{"formula": "bare Mo(110)", "case": "surface Mo atom (bonded to H and 10 Mo, and to Al of the adsorbate; 0.1 Å above the adsorbate-free surface's top heavy atom; one of 3 alike) beside reacted AlH3(NMe3) (split into C3H11AlN (on Mo) and H (on Mo)), coverage 0.89 per nm²", "xc": "RPBE ΔSCF on r2SCAN+rVV10 geometries", "remark": "its lab check passed, but had no case like this; other products may be lower", "Mo 3d5/2 BE (vs. EF, one-point calibration to experiment) [eV]": 227.63, "EB(Mo 3d5/2) − EB(substrate Mo 3d5/2) [eV]": -0.26}